Within r²SCAN, LuZrF7 (P21) is found to have a hole mass (along b) of 13 m_e.

Within r²SCAN+rVV10, Cs2KLiTe2 (Ibam) is found to have a hole mass (along c) of 0.77 m_e, a hole mass (along a) of 7.4 m_e and a hole mass (along b) of 7.4 m_e.